Calculated properties

## AlB2-type magnesium diboride (No. 191), (101̄1) face, 12.7 Å thick film
r2SCAN results
work function: 3.5 eV

## BaCoSi₂ (No. 59), (100) face, 9.7 Å thick film
rev-vdW-DF2 results
work function: 3.3 eV

## AuLa₂ (No. 62), (001) face, 18.8 Å thick film
HSE03 results
work function: 2.5 eV

## Ta₂VW₃ (No. 123), (110) face, 8.9 Å thick film
mBEEF results
work function: 4.8 eV

## Fe₅Ir (No. 123), (101) face, 10.7 Å thick film
optB88-vdW results
work function: 3.9 eV

## AuBa₂Mg (No. 123), (110) face, 11.4 Å thick film
SCAN+rVV10 results
work function: 2.5 eV

## GePd₅ (No. 12), (110) face, 4.4 Å thick film
HISS results
work function: 5.1 eV

## InGaSeTe, Bi substituting for Se in a sheet, 1 in 9
r2SCAN results
remark: doubtful
work function: 5.7 eV

## LaPdZnGa2 (I-4m2), (100) surface, 8.7 Å film
HSE12s results
work function: 3.6 eV

## GaIr₃Zn₂ (No. 65), (010) face, 12.7 Å thick film
r2SCAN results
work function: 5.0 eV

## Mo₄NbW (No. 35), (100) face, 4.7 Å thick film
PBEsol results
work function: 4.1 eV

## HfOTi₂ (No. 65), (100) face, 11.4 Å thick film
HSE06 results
work function: 4.0 eV

## InPt₂Sc, (110)-oriented film, t ≈ 7 Å, outermost In atoms replaced with Cd
LDA results
remark: doubtful
work function: 4.4 eV

## IrPSb (No. 14), (001) face, 8.6 Å thick film
HSE06 results
remark: doubtful
work function: 4.8 eV

## CuNiS₄, free-standing 2D crystal
HSE06 results
work function: 5.3 eV

## MnS₆Ta₂ (No. 12), free-standing 2D crystal, thickness 1 layer
HSE06+D3(BJ) results
work function: 5.4 eV